{"compound": "exchange reaction PtHCl(CO)2(g) + SiH4(g) → PtH2(CO)2(g) + SiH3Cl(g)", "method": "CCSD(T)//ωB97X-D3(BJ)", "remark": "not checked against measurements; its basis overbinds saddles with such heavy atoms, so the barrier is probably too low", "transition-state enthalpy at 298 K (relative to the separated reactants, singlet path, step 1 of 2) [kJ/mol]": 64.1}
{"compound": "gas-phase ligand exchange Ni(CH2CHCH2)Cp + SiH2I2 → NiCpI + SiH2ICH2CHCH2", "method": "PBE0-D3(BJ)//ωB97X-D3(BJ)", "remark": "not checked against measurements; part of the path wasn't followed, so the barrier may be higher", "transition-state enthalpy at 298 K (relative to the separated reactants, singlet path, step 2 of 2) [kJ/mol]": 60.5}
{"compound": "gas-phase protolysis MoCp2Cl2 + N2H4 → Mo(NH2NH)Cp2Cl + HCl", "method": "ωB97M-V//ωB97X-D3(BJ)", "remark": "this method missed its lab check on activation energies", "transition-state enthalpy at 298 K (relative to the separated reactants, singlet path, step 2 of 2) [kJ/mol]": 43.2}
{"compound": "the gas-phase ligand exchange W(CH3)6 + Zn(C2H5)2 → W(C2H5)(CH3)5 + Zn(C2H5)(CH3)", "method": "ωB97M-V//ωB97X-D3(BJ)", "remark": "not checked against measurements", "transition-state enthalpy at 298 K (relative to the separated reactants, singlet path, step 1 of 2) [kJ/mol]": 0.7}
{"compound": "gas-phase oxidative addition Ru(chd)(CO)2 + PH3 → RuH(PH2)(chd)(CO)2", "system": "chd: 1,3-cyclohexadiene", "method": "PW6B95-D3(BJ)//ωB97X-D3(BJ)", "remark": "the same calculation in ωB97M-V missed its lab check on activation energies", "transition-state enthalpy at 298 K (relative to the separated reactants, singlet path, step 2 of 2) [kJ/mol]": -44.8}
{"compound": "the gas-phase ligand exchange Ta((CH3)3CN)(N(CH3)2)3 + BCl3 → Ta((CH3)3CN)(N(CH3)2)2Cl + BCl2N(CH3)2", "method": "ωB97M-V//ωB97X-D3(BJ)", "remark": "not checked against measurements", "transition-state enthalpy at 298 K (relative to the separated reactants, singlet path, step 2 of 2) [kJ/mol]": -146.6}
{"compound": "exchange reaction RhCl3(g) + GeH4(g) → RhHCl2(g) + GeH3Cl(g)", "method": "PBE0-D3(BJ)//ωB97X-D3(BJ)", "remark": "not checked against measurements; a ground state's spin is unsure; a lower saddle may exist", "transition-state enthalpy at 298 K (relative to the separated reactants, singlet path, step 2 of 2) [kJ/mol]": -89.0}
{"compound": "the gas-phase oxidative addition RhCl(PF3) + GeH4 → RhH(GeH3)Cl(PF3)", "method": "ωB97M-V//ωB97X-D3(BJ)", "remark": "this method missed its lab check on activation energies; a lower saddle may exist", "transition-state enthalpy at 298 K (relative to the separated reactants, triplet path, step 2 of 2) [kJ/mol]": 62.2}
{"compound": "formation of CuOI and N2 from CuI and N2O by gas-phase O-atom transfer", "method": "r²SCAN-D4//ωB97X-D3(BJ)", "remark": "the same calculation in ωB97M-V missed its lab check on activation energies; a far lower saddle may exist", "transition-state enthalpy at 298 K (relative to the separated reactants, triplet path, step 1 of 2) [kJ/mol]": 114.4}
{"compound": "the gas-phase protolysis Ru(CH2CHCH2)2(cod) + HCl → Ru(CH2CHCH2)(cod)Cl + CH3CHCH2", "system": "cod: 1,5-cyclooctadiene", "method": "ωB97M-V//ωB97X-D3(BJ)", "remark": "this method missed its lab check on activation energies", "transition-state enthalpy at 298 K (relative to the separated reactants, singlet path, step 1 of 2) [kJ/mol]": 56.9}
{"compound": "gas-phase ligand exchange Ni(Me-amd)2 + SiH2Cl2 → Ni(Me-amd)Cl + SiH2ClN(C(CH3)(NCH3))(CH3)", "system": "Me-amd: N,N'-dimethylacetamidinate", "method": "ωB97M-V//ωB97X-D3(BJ)", "remark": "not checked against measurements; the saddle lies below the separated products; spin-contaminated; part of the path wasn't followed, so the barrier may be higher", "transition-state enthalpy at 298 K (relative to the separated reactants, singlet path) [kJ/mol]": -31.5}
{"compound": "gas-phase silylation Ni(dmap)2 + Si2H6 → Ni(SiH3)(dmap) + SiH3OCH(CH2N(CH3)2)(CH3)", "system": "dmap: 1-dimethylamino-2-propoxide", "method": "PW6B95-D3(BJ)//ωB97X-D3(BJ)", "remark": "not checked against measurements; the saddle lies below the separated products; part of the path wasn't followed, so the barrier may be higher", "transition-state enthalpy at 298 K (relative to the separated reactants, triplet path) [kJ/mol]": 8.7}